First-principles data

titanium nickel boride (Ti2NiB2) (P4/mbm, no. 127); HSE06; density of states N(E) averaged over approximately EF ± 0.4 eV 0.351 states/eV per atom
Sc-Zr-Cu-Ga compound ScZrCu4Ga2 (P-6m2, no. 187), (11-20) facet, film thickness 4.2 Å; r2SCAN; surface energy per unit area 1.6 J m-2
thallium gallium sulfide (TlGaS2) (I222, no. 23); LDA (remark: doubtful: the cell and its end members may not have kept one structure); formation energy referenced to the I4/mcm phases of TlS and GaS 15.81 meV per atom
BaSr2Zn (P4mm), neutral Sr vacancy (12-fold site), 32-atom cell, from the pure elements; HSE06 (remark: doubtful: it includes the strain energy of another functional's geometry); energy of formation 0.9 eV
Sr2Pt4NiSi3 (P-4m2), neutral Si vacancy (4-fold site), 30-atom cell, from the pure elements; HSE06 (remark: doubtful: it includes the strain energy of another functional's geometry); energy of formation 1.6 eV
Cu-In compound Cu3In2 (P-3m1, no. 164); vdW-DF3-opt1 (remark: doubtful: it includes the strain energy of another functional's geometry); formation energy from the elements 0.0 eV/atom
SnGe3S2Se2 (R3m); LDA; formation energy from the elements -0.3 eV/atom
AsGaIn3Sb3(11-20) surface (R3m, no. 160), film thickness 6.7 Å; r2SCAN+D3(BJ); ionization potential 4.9 eV
GeO4Sn2Zn (Pm, no. 6); r2SCAN+rVV10; incompressibility 33 GPa
SrCu3 (R-3m), Ag substituting for Cu (site 1 of 2), 4.17% Ag; r2SCAN; cell length a 4.207 angstrom; c-axis lattice parameter 15.71 angstrom; mean distance between the dopant and its 6 nearest neighbours 2.539 angstrom; per-atom volume change ΔV/V0 1.226 %
InAl2Sb3 (Pm), neutral In vacancy (site 2 of 2), 24-atom cell; LDA; calculated largest spacing between adjacent energy levels near the Fermi level 0.483 eV; calculated gap between the highest occupied and lowest unoccupied levels 0.000 eV
zinc-blende SZn, Mo(Zn) defect, 1 of 16 replaced; sX-LDA; calculated largest spacing between adjacent energy levels near the Fermi level 2.053 eV; calculated gap between the highest occupied and lowest unoccupied levels 1.067 eV [lab value: undoped SZn (sphalerite, F-43m): band gap 3.54 eV (298 K)]
Hf-Ga-Al compound HfGaAl (P4/nmm, no. 129); PBEsol; formation energy from the elements -0.4 eV/atom
Ti-V-Mo-Co compound Ti15VMo8Co8 (F-43m, no. 216); AM05; density of states N(E) averaged over approximately EF ± 0.4 eV 0.915 states/eV per atom
hafnium niobium vanadium carbide (HfNb2VC4) (I4/mmm, no. 139), (100) facet, film thickness 4.4 Å; optPBE-vdW; work function Φ 3.5 eV
La-Ru-Sn compound La4RuSn (C2/c, no. 15); PBEsol; density of states N(E) averaged over approximately EF ± 0.4 eV 1.019 states/eV per atom
Y-Ni-Ga compound Y2Ni2Ga (Immm, no. 71); r2SCAN; density of states N(E) averaged over approximately EF ± 0.4 eV 0.702 states/eV per atom
Cu3Au-type InPt3, Rh(In) defect, 1 of 8 replaced; PBEsol (remark: doubtful); substitution energy 2.1 eV
Zr-Ni-Ga compound Zr4NiGa (I422, no. 97), (100) facet, film thickness 10.0 Å; HSE06 (remark: doubtful: it includes the strain energy of another functional's geometry); surface energy per unit area 1.9 J m-2
Ti-Nb-Mo compound TiNbMo6 (Amm2, no. 38), H(i)^{0} defect, 32-atom cell, chemical potentials of the pure elements; HSE06 (remark: doubtful: it includes the strain energy of another functional's geometry); energy of formation -0.2 eV
Sc-Zr compound Sc4Zr5 (I4/mmm, no. 139); MGGAC; density of states N(E) averaged over approximately EF ± 0.2 eV 1.173 states/eV per atom
vanadium nickel silicide (VNi6Si) (P4/mmm, no. 123), Pt(Ni) defect (next to 8 Ni and 4 Si), dopant: Pt, 16.7%; r2SCAN (remark: doubtful: the average over energy may be far from the value at the Fermi level itself, and can even change the other way); density of states N(E) averaged over approximately EF ± 0.4 eV 0.830 states/eV per atom
KLaNaNbO5 (P4/nmm, no. 129), Ru(Nb) defect, 1 of 4 replaced; HSE06; substitution energy 7.3 eV
Pd-Pt-Al compound Pd3Pt9Al4 (Amm2, no. 38); PBEsol; formation energy from the elements -0.7 eV/atom
tantalum sulfide (TaS2) (R-3m, no. 166), Nb(Ta) defect, 1 of 8 replaced; HSE06+D3(BJ); density of states N(E) averaged over approximately EF ± 0.4 eV 0.353 states/eV per atom
magnesium zinc oxide (MgZn2O3) (C2221, no. 20), (110) facet, film thickness 12.9 Å; SOGGA; ionization potential 6.0 eV
Ca2Ag4Zn3Al (C222), Li substituting for Zn (8-fold site), 1 in 9; HSE06; substitution energy -0.1 eV
zirconium nickel bismuth antimonide (Zr3Ni4Bi2Sb2) (Fmm2, no. 42), vanadium substitutional on zirconium (site 2 of 2), 1 of 9 replaced; HSE06 (remark: doubtful: it includes the strain energy of another functional's geometry); substitution energy 1.9 eV
hafnium titanium tin sulfide (Hf2Ti2SnS10), Te(S) defect (next to 1 Sn and 2 Ti) in a sheet, 1 of 30 replaced; r2SCAN+rVV10; substitution energy 1.0 eV
fcc Au; optB88-vdW; density of states N(E) averaged over approximately EF ± 0.4 eV 0.282 states/eV per atom
palladium rhodium selenide (PdRhSe3) (R-3, no. 148); PBEsol; density of states N(E) averaged over approximately EF ± 0.4 eV 0.551 states/eV per atom
titanium ruthenium silicide (TiRu2Si) (Fm-3m, no. 225), (110) facet, film thickness 18.9 Å; HISS; work function Φ 4.2 eV